DFT results

La6Sn2CN [No. 225] by r²SCAN => bulk elastic modulus 70 GPa